Calculated properties

Q: What does r2SCAN on HSE06 geometries give for the La-F pair (La(Zr)–F(O)) in HfZrO4 (Pc, monoclinic) (polar orthorhombic phase, Hf and Zr in alternate (001) planes, charge -1, spin 1/2, on the O site with 1 Hf and 2 Zr at a mean 2.11 Å, about C1 symmetry, nucleus: O with 2 Hf at 2.13 to 2.19 Å and 2 Zr at 2.14 to 2.17 Å, 2.17 Å from the atom with the most spin) (remark: this charge is never the stable one; in a test radical the isotropic part was over 25% off the all-electron value)?
A: The isotropic ¹⁷O hyperfine coupling a is -6.70 MHz and the axial ¹⁷O hyperfine coupling b (A∥ = a + 2b) is -6.35 MHz.